{"compound": "CrF6Hg", "space_group": "R-3", "system": "cadmium replacing mercury, 1 of 4 replaced", "method": "OFR2", "theoretical electronic gap between occupied and empty levels [eV]": 0.000}
{"compound": "Cl6InRbSn", "space_group": "P312", "method": "GGA-PBEsol", "electron band mass [m₀]": 1.13}
{"compound": "(100)-oriented CuGaZn3 surface", "space_group": "Cmcm", "system": "d_slab = 6.4 Å", "method": "MS1", "remark": "doubtful", "density of states N(E) averaged over approximately EF ± 0.2 eV [states/eV per atom]": 0.367}
{"compound": "(100)-oriented OSb2Sr4 surface", "space_group": "I4mm", "system": "d_slab = 9.9 Å", "method": "HSE", "ionization potential (IP) [eV]": 2.97}
{"compound": "Ca2MgO3", "space_group": "Immm", "system": "(001) surface, 4.9 Å film", "method": "HSEsol", "theoretical energy band gap [eV]": 2.55}
{"compound": "Pt4Ag", "space_group": "I4/m", "system": "(101) surface, 9.9 Å film", "method": "vdW-DF3-opt2", "density of states N(E) averaged over approximately EF ± 0.2 eV [states/eV per atom]": 1.478}
{"compound": "Mg2SeI2", "system": "sheet", "method": "vdW-DF3-opt1", "ionization potential (IP) [eV]": 6.34}
{"compound": "Sn4P5N3", "space_group": "R3", "method": "r2SCAN+rVV10", "theoretical energy band gap [eV]": 0.00}
{"compound": "AlGa4Rh", "space_group": "I4/mcm", "system": "iron replacing aluminum, dopant: Fe, 25%", "method": "HISS", "density of states N(E) averaged over approximately EF ± 0.4 eV [states/eV per atom]": 0.292, "spin polarization near EF [%]": 7.27, "total spin moment per cell [μ_B]": 2.61, "maximum site-projected spin moment [μ_B]": 3.268}
{"compound": "cubic As3Yb4", "system": "neutral interstitial nitrogen, simulation box of 28 atoms", "method": "SCAN", "density of states N(E) averaged over approximately EF ± 0.4 eV [states/eV per atom]": 0.444}
{"compound": "PbSe2Sn2Te", "space_group": "P3m1", "method": "HSE", "unit-cell edge length a [Å]": 4.359, "lattice parameter c [Å]": 10.86, "mass density [g cm⁻³]": 6.787, "average nearest-neighbor distance ⟨dNN⟩ [Å]": 2.996, "minimum atomic pair distance r_min [Å]": 2.928}
{"compound": "Se2TbTl", "space_group": "R-3m", "method": "TM", "magnetic moment per atom [Bohr magnetons per atom]": 1.49}